Simulation summary

compound; symmetry; method; result
CsAgCdSe2; I-4m2; HSE06; "ρ 5.707 g cm⁻³; mean nearest-neighbour distance 2.958 angstrom; lattice constant a 4.447 angstrom; c-axis lattice parameter 15.04 angstrom; ⟨dNN⟩ (Se site, 4-fold coordination) 2.745 angstrom"
CuBr3; R-3m; r²SCAN; "ρ 4.791 g cm⁻³; mean nearest-neighbour distance 2.629 angstrom; lattice constant a 3.892 angstrom; c-axis lattice parameter 24.04 angstrom; ⟨dNN⟩ (Cu site, 6-fold coordination) 2.637 angstrom"
Sc3RhCu2Ge3; Amm2; r²SCAN; "ρ 6.598 g cm⁻³; mean nearest-neighbour distance 2.605 angstrom; lattice constant a 3.932 angstrom; lattice constant b 11.41 angstrom; c-axis lattice parameter 6.536 angstrom; ⟨dNN⟩ (Cu site, 12-fold coordination) 2.838 angstrom"
ordered Hf0.5Zr0.5C; P-6m2; r²SCAN; "ρ 9.562 g cm⁻³; mean nearest-neighbour distance 2.329 angstrom; lattice constant a 3.309 angstrom; c-axis lattice parameter 21.52 angstrom"
Li2CdSnS4; I-42m; r²SCAN; "ρ 3.419 g cm⁻³; mean nearest-neighbour distance 2.429 angstrom; lattice constant a 5.666 angstrom; c-axis lattice parameter 11.29 angstrom; ⟨dNN⟩ (Li site, 4-fold coordination) 2.422 angstrom"
ordered Hf0.5Zr0.5Cr2; P-3m1; r²SCAN; "ρ 8.926 g cm⁻³; mean nearest-neighbour distance 2.617 angstrom; lattice constant a 5.044 angstrom; c-axis lattice parameter 8.066 angstrom; ⟨dNN⟩ (Cr site, 6-fold coordination) 2.508 angstrom"
Cd7Se6Te; C2/m; r²SCAN; "ρ 6.899 g cm⁻³; mean nearest-neighbour distance 2.805 angstrom; lattice constant a 17.76 angstrom; lattice constant b 4.058 angstrom; c-axis lattice parameter 9.999 angstrom; conventional unit cell angle β 112.0 deg"
ZrTiTa2Si4Ge4; Pmm2; r²SCAN; "ρ 7.526 g cm⁻³; mean nearest-neighbour distance 2.622 angstrom; lattice constant a 3.467 angstrom; lattice constant b 6.928 angstrom; c-axis lattice parameter 8.305 angstrom; ⟨dNN⟩ (Si site, 8-fold coordination) 2.568 angstrom"